Simulation summary

[DFT (PBEsol)] CrNi5 (P4/mmm): wavenumber of the lowest-lying optical phonon at the Brillouin zone centre (negative if imaginary) = 115.4 1/cm
[r2SCAN meta-GGA] AgCdInSe3 (silver cadmium indium selenide) (Cm): computed energy gap between occupied and unoccupied states = 0.196 eV